Simulation summary

DFT-PBEsol run on cristobalite-type PNO (I2₁2₁2₁), (010) in-plane biaxial strain of +2% finished: lowest zone-centre optic mode frequency (negative when imaginary) = 196.5 cm⁻¹, mean κ_lat (T = 300 K) = 42.79 W m⁻¹ K⁻¹, average κ_L at 300 K (isotopically pure) = 42.84 W m⁻¹ K⁻¹
DFT-HSE06 run on La4Ti4SiGeO18 (Cm) finished: ΔE_f = -3.3 eV per atom